HSE gives the Si_B–V_N center in cubic boron nitride in F-43m (charge -1, spin 1/2, about C1 symmetry, nucleus: N with 4 B at 1.55 to 1.58 Å, 1.55 Å from the atom with the most spin) (remark: the sign means little, as η is near 1) a quadrupole coupling eQVzz/h of ¹⁴N of -0.29 MHz and a field-gradient asymmetry η of 0.97.
r2SCAN on HSE06 geometries gives the Hf_Al–V_Al center in w-aluminum nitride (charge 0, spin 1, about Cs symmetry, nucleus: N with 2 Al at 1.81 Å and 1 Hf at 1.95 Å, 3.31 Å from the atom with the most spin) a quadrupole coupling eQVzz/h of ¹⁴N of -1.32 MHz and a net spin on the atom (in its Voronoi cell) of 0.060 electrons.